DFT-PBEsol run on Al₄GaInSe₃Te₃, freestanding sheet finished: alloy formation energy referenced to the corresponding In₅GaTe₃Se₃ and Al₅GaTe₃Se₃ sheets = -4.924 meV atom⁻¹